Simulation summary

We ran GGA-PBEsol on the band of the O-H stretch of weakly hydrogen-bonded OH bonded to Si (the higher in wavenumber of 2 such; 2 modes per cell) at the reacting site before the step O-H* + Hf(NEt2)4 → O-Hf(NEt2)3* + HNEt2 on α-cristobalite SiO₂(101) with a single-silanol density of 4.9 nm⁻² (1.6 nm² cell) (remark: not checked against measurements; rough, from few k-points) and found that its IR intensity per cell summed over both in-plane directions is 790 km/mol.